Computed values

monoclinic Ge2Sn3C3 in Pm, -0.75% uniaxial strain along [100] by rVV10 => near-Fermi-level density of states (DOS, window half-width ≈ 0.2 eV) 0.059 states/eV per atom
cubic Pd2Sn3Pb in Pn-3m by r²SCAN => formation energy from the elements -0.3 eV/atom
tetragonal Ta2CrAg in P4/mmm by revTPSS => mean atomic volume 16 Å3/atom
rhombohedral Sc8ZrP6 in R-3, at 1.5 GPa by r²SCAN+D3(BJ)-ATM => mean atomic volume 20 Å3/atom
triclinic C6H8N10O10 in P-1, at 3 GPa by HSE06+D3 => theoretical energy gap 3.4 eV
triclinic C12H10P2Te2 in P1, at 2 GPa by HSE06+D3(BJ) => theoretical Eg (direct) 1.359 eV
tetragonal AgAl3P2Se2 in P-4m2 by PET-OMat-S (machine-learned potential) => formation energy from the elements -0.6 eV/atom
rhombohedral Na2AgTlF6 in R3, at 2.5 GPa by GGA-PBEsol (remark: doubtful) => harmonic mean of the directional hole effective masses 6.782 mₑ
hexagonal Nb2SSi in P6_3/mmc by GGA-PBEsol => density ρ 6.463 g/cm^3, average nearest-neighbor distance ⟨dNN⟩ 2.515 Å, unit-cell edge length a 3.286 Å, lattice parameter c 13.51 Å, average of the 6 shortest interatomic distances from the Si site 2.592 Å
trigonal LaTiNbO6 in P-31c by DD-PBE0 => theoretical energy gap 5.5 eV
tetragonal magnesium indium selenide in I422, at 4 GPa by TM (remark: doubtful: the gap is so narrow that the bands may be crossed or inverted) => theoretical Eg (direct) 0.157 eV
monoclinic Sn2S2SeTe in Cm by HSE => theoretical energy gap 0.4 eV
monoclinic Ni4Pd3In3 in P2/m by MACE-MPA-0 (machine-learned potential) => formation energy from the elements -0.1 eV/atom
cubic Cu6ZnO8 in Fm-3m by SevenNet-l3i5 (machine-learned potential) => polycrystalline longitudinal sound velocity 5.991 km s⁻¹, shear sound speed (polycrystalline) 2.421 km s⁻¹, Debye temperature (elastic) 350.4 K
rhombohedral Mg3Zn4Se7 in R3m by HLE16 => harmonic mean of the directional hole effective masses 0.924 mₑ
Zr2CrWTa4C8 in P-1, +3% biaxial strain in the (001) plane, other dimensions held by MACE-MPA-0 (machine-learned potential) => total energy per atom referenced to zero strain 43.90 meV/atom, average in-plane stress (σxx + σyy)/2 (tensile > 0) 19.47 GPa
MnOs6Ga6 in Immm by r²SCAN => mean atomic volume 16 Å3/atom
orthorhombic La2NiSb in Pnma, +2% uniaxial strain along [001] by HSE => theoretical energy gap 0.0 eV
orthorhombic Au3Ge in Pmmn by GGA-PBEsol => bulk elastic modulus 138 GPa
Ta3NbW2Ag2 in Pmm2 by r²SCAN+rVV10 => formation energy from the elements 0.2 eV/atom
tetragonal TaMnRu6 in P4/mmm by MACE-MPA-0 (machine-learned potential) => formation energy from the elements 0.0 eV/atom
Nb4Ru5Al in P4/mmm by r²SCAN => formation energy from the elements -0.4 eV/atom
rhombohedral Mn2Cl2BrI in R3m, -0.5% uniaxial strain along [0001] by r²SCAN+rVV10 => unit-cell edge length a 3.851 Å, lattice parameter c 36.63 Å, density ρ 4.104 g/cm^3, average nearest-neighbor distance ⟨dNN⟩ 2.639 Å, d_min(I–first shell) 2.850 Å, longest I bond length in the first coordination shell 2.850 Å
PtAu2AgIn2 in R3m by r²SCAN => formation energy from the elements -0.1 eV/atom